Computed values

Compound; Symmetry; System; Theory; Result
zinc aluminate spinel; -; -; MN12-SX; computed electronic band gap 6.0 eV
trigonal NbV2Se4Te2; P3m1; no spin; rev-vdW-DF2; "electronic DOS in a window of about ±0.2 eV centered on the Fermi energy 1.309 states/eV per atom; ΔE with respect to the FM-initialized state 53.76 meV per V atom"